Calculated properties

| Formula | System | Theory | Remark | Result |
|---|---|---|---|---|
| thermal ALD of NiSi on Ni/Si-terminated NiSi(010) (axes b < a < c) from Ni(tmeda)Cl2, then Si2Cl6, then H2 | doses: 10 Pa for 2 s then 100 Pa for 10 s then 100 Pa for 10 s, with 5 s purges, tmeda: tetramethylethylenediamine | a mean-field microkinetic model on r2SCAN+rVV10//rev-vdW-DF2 (worse than guessing on published processes) | this model missed its lab check; growth from the precursor alone may be false; the model has no sink for the precursor's carbon, so any that stays limits growth; the precursor may be bound too weakly, as this method favours another spin; saturation is unsure, as dense layers rebuild the surface; self-limited growth, off the film's composition; the amount may depend on the film's assumed reach | net Ni GPC at 300 °C 1.3 atoms/nm²; net Si GPC at 300 °C 0.61 atoms/nm²; net Ni GPC at 400 °C 4.1 atoms/nm²; net Si GPC at 400 °C 2.0 atoms/nm² |
| thermal ALD of Ni on Ni(111) from Ni(dmap)2, then N2O | doses: 10 Pa for 2 s then 100 Pa for 10 s, with 5 s purges, dmap: 1-dimethylamino-2-propoxide | a mean-field microkinetic model on optB88-vdW//rev-vdW-DF2 (worse than guessing on published processes) | this model missed its lab check; the model has no sink for the precursor's carbon, so any that stays limits growth; self-limited growth, with solid C favoured; not yet steady | net Ni GPC at 200 °C 14 atoms/nm² |